Compound; Space group; System; Method; Remark; Result; measured
Ti5Mo; P-1; neutral Mo vacancy, 36-atom cell; r²SCAN+SOC; -; electronic density of states near the Fermi level (within about 0.4 eV) 1.243 states/eV per atom; -
Y2RhPd; P4/mmm; -; HSE06 hybrid DFT; -; electronic density of states near the Fermi level (within about 0.4 eV) 0.476 states/eV per atom; -
CrPt2Ni; P4/mmm; -; DFT-LDA; -; "electronic density of states near the Fermi level (within about 0.4 eV) 1.227 states/eV per atom; DOS spin polarization near E_F 62.03 %; largest on-site spin moment 2.645 μB"; -
HfZr2TiN4; I-4m2; neutral Hf-on-Ti antisite, 32-atom cell; r2SCAN meta-GGA; -; electronic density of states near the Fermi level (within about 0.4 eV) 0.362 states/eV per atom; -
Ca6Cu2PdAu3; Cmmm; -; HSEsol; -; "electronic density of states near the Fermi level (within about 0.4 eV) 0.491 states/eV per atom; alloy formation enthalpy from the P4/mmm parent compounds Ca2PdAu and Ca2CuAu -2.392 meV atom⁻¹"; -
Mg2TiSn; P4/mmm; -; HSE06 hybrid DFT; -; electronic density of states near the Fermi level (within about 0.4 eV) 0.429 states/eV per atom; -
LiIrBi2O6; R3; neutral interstitial oxygen, 30-atom supercell; r²SCAN+D3(BJ); -; electronic density of states near the Fermi level (within about 0.4 eV) 0.371 states/eV per atom; -
Ca2Au3Bi; P6/mmm; zirconium atom occupying a calcium lattice site (next to 12 Au and 2 Ca), sublattice concentration 1/12; DFT (PBEsol); doubtful; electronic density of states near the Fermi level (within about 0.4 eV) 0.358 states/eV per atom; -
HfNbTe4; P-3m1; tantalum atom occupying a niobium lattice site, sublattice concentration 1/4; rMS-RPBEl; -; electronic density of states near the Fermi level (within about 0.4 eV) 0.458 states/eV per atom; -
VPt3Se5Te3; P3m1; Bi substituting for Pt (site 3 of 3), 1 in 9; r2SCAN meta-GGA; -; "electronic density of states near the Fermi level (within about 0.4 eV) 0.392 states/eV per atom; DOS spin polarization near E_F 40.79 %; net magnetic moment of the simulation cell (spin only) 4.941 μB; largest on-site spin moment 1.922 μB"; -
Mn4Ir2Rh4Pt2AlGa3; Fmm2; -; WC; -; "electronic density of states near the Fermi level (within about 0.4 eV) 0.396 states/eV per atom; DOS spin polarization near E_F 34.78 %; largest on-site spin moment 3.571 μB"; -
CuAl2-type iron digermanide; -; chromium atom occupying an iron lattice site, sublattice concentration 1/8; HSE06 hybrid DFT; doubtful: the run may have ended in a false, metastable or unconverged electronic or spin state; "electronic density of states near the Fermi level (within about 0.4 eV) 0.261 states/eV per atom; DOS spin polarization near E_F 13.28 %; net magnetic moment of the simulation cell (spin only) 17.04 μB"; -
Ca2MnFe3C4; C2; -; r2SCAN meta-GGA; -; electronic density of states near the Fermi level (within about 0.4 eV) 0.446 states/eV per atom; -
full-Heusler Co2MnGa; -; -; AM05; -; "electronic density of states near the Fermi level (within about 0.4 eV) 0.752 states/eV per atom; DOS spin polarization near E_F 56.77 %; largest on-site spin moment 2.678 μB"; ordered moment = 3 μB (L21, for Mn)
Hf2Pd9Sn; P4/mmm; gold atom occupying a palladium lattice site (site 1 of 4), sublattice concentration 1/18; DFT (PBEsol); -; electronic density of states near the Fermi level (within about 0.4 eV) 0.236 states/eV per atom; -
ε-tricobalt nitride; -; carbon atom occupying a nitrogen lattice site, sublattice concentration 1/6; DFT (PBEsol); -; "electronic density of states near the Fermi level (within about 0.4 eV) 1.254 states/eV per atom; DOS spin polarization near E_F -43.21 %; net magnetic moment of the simulation cell (spin only) 14.82 μB; largest on-site spin moment 0.880 μB"; -
Ru2Al3; I4/mmm; arsenic atom occupying a ruthenium lattice site, 25% As doping; vdW-DF2; -; electronic density of states near the Fermi level (within about 0.4 eV) 0.237 states/eV per atom; -
La2IrPt3Ga4; P-4m2; -; BEEF-vdW; -; electronic density of states near the Fermi level (within about 0.4 eV) 0.590 states/eV per atom; -
NaCl-type hafnium(IV) carbide; -; iridium atom occupying a hafnium lattice site, sublattice concentration 1/16; MS-PBEl; -; electronic density of states near the Fermi level (within about 0.4 eV) 0.242 states/eV per atom; -
Ti3CuAl2; P2/m; neutral vacant aluminum site (site 2 of 3), 24-atom supercell; DFT (PBEsol); -; electronic density of states near the Fermi level (within about 0.4 eV) 1.063 states/eV per atom; -
TiTaCo3Cu; R3m; -; optB88-vdW; -; electronic density of states near the Fermi level (within about 0.4 eV) 1.365 states/eV per atom; -
ordered Mg0.5Zn0.5Ni2; F-43m; gallium atom occupying a zinc lattice site, sublattice concentration 1/4; SCAN; -; electronic density of states near the Fermi level (within about 0.4 eV) 0.919 states/eV per atom; -
Ta5Ti2C7; R-3m; scandium atom occupying a titanium lattice site, 16.7% Sc doping; r2SCAN meta-GGA; -; electronic density of states near the Fermi level (within about 0.4 eV) 0.270 states/eV per atom; -
Zr2CoGa; P21/m; niobium atom occupying a zirconium lattice site (16-fold site), sublattice concentration 1/16; rMS-RPBEl; -; electronic density of states near the Fermi level (within about 0.4 eV) 0.829 states/eV per atom; -